Task: estimate the WC result for AlSb (space group F4̄3m, no. 216) (+2.4% biaxial strain in the (110) plane, other dimensions held).
Answer: energy relative to the unstrained structure 13.24 meV per atom and mean in-plane normal stress in the tension-positive convention 2.843 GPa

Q: What does r²SCAN give for In4BiSb3 (space group P-43m) (+2.4% uniaxial strain along [001])?
A: The energy relative to the unstrained structure is 2.323 meV per atom and the σ (uniaxial, tension positive) is 0.921 GPa.

Task: estimate the r²SCAN result for SrZrSO₆ (space group P312, no. 149) (+3.6% shear strain between [11-20] and [0001]).
Answer: energy relative to the unstrained structure 2.076 meV per atom and σ_shear 1.377 GPa

Q: What does PET-MAD-S 1.6 (machine-learned potential) give for scheelite CaWO₄ (+1.5% shear strain between [001] and [110])?
A: The energy relative to the unstrained structure is 0.326 meV per atom and the σ_shear is 0.525 GPa.

Task: estimate the r²SCAN result for GaAl₂P₃ (space group P3m1, no. 156) (-3.6% biaxial strain in the (0001) plane).
Answer: energy relative to the unstrained structure 36.50 meV per atom and mean in-plane normal stress in the tension-positive convention -8.282 GPa

Task: estimate the CHGNet 0.3.0+D3(BJ) (machine-learned potential) result for SrBi₂O₄ (space group R3̄m, no. 166) (+3% uniaxial strain along [11-20]).
Answer: energy relative to the unstrained structure 1.137 meV per atom and σ (uniaxial, tension positive) 0.786 GPa

Task: estimate the r2SCAN+D3(BJ) result for tetradymite-type Bi₂Te₂Se (space group R3̄m, no. 166) (+3.6% shear strain between [11-20] and [1-100]).
Answer: energy relative to the unstrained structure 3.747 meV per atom and σ_shear 1.013 GPa

Task: estimate the PET-MAD-S 1.6 (machine-learned potential) result for SrPt₂Zn₃ (space group P6/mmm, no. 191) (+2.25% shear strain between [11-20] and [1-100]).
Answer: energy relative to the unstrained structure 1.174 meV per atom and σ_shear 0.881 GPa

Task: estimate the rVV10 result for In₂TeSe (space group Cm, no. 8) (+2% uniaxial strain along [010]) (remark: doubtful: it relaxed to a cell whose proportions differ from the given one's by over 8%).
Answer: energy relative to the unstrained structure 1.494 meV per atom and σ (uniaxial, tension positive) 0.766 GPa

Task: estimate the r²SCAN result for NaAg₃ZrSe₄ (space group P4̄3m, no. 215) (+2% biaxial strain in the (111) plane).
Answer: energy relative to the unstrained structure 2.311 meV per atom and mean in-plane normal stress in the tension-positive convention 0.672 GPa

Q: What does PBEsol+D3 give for Na2InGaH4 (space group Amm2) (+0.8% uniaxial strain along [001])?
A: The energy relative to the unstrained structure is 0.114 meV per atom and the σ (uniaxial, tension positive) is 0.286 GPa.

Task: estimate the Stillinger-Weber (force field) result for Cd₂Zn₃S₂Se₃ (space group Imm2, no. 44) (-2.25% uniaxial strain along [010], other dimensions held).
Answer: energy relative to the unstrained structure 4.295 meV per atom and σ (uniaxial, tension positive) -2.604 GPa